First-principles data

Compound; Symmetry; Theory; Remark; Alloy formation enthalpy from the I4mm parent compounds ZrTa3Si4Te4 and ZrTa3Ge4Te4 [meV atom⁻¹]
ZrTa3Si3GeTe4; Cm, #8; PBEsol; doubtful: it includes the strain energy of another functional's geometry; 3.393